First-principles data

1. ordered Cd0.5Zn0.5Te (space group P3m1, trigonal): DFT-PBEsol formation energy per atom -0.37 eV/atom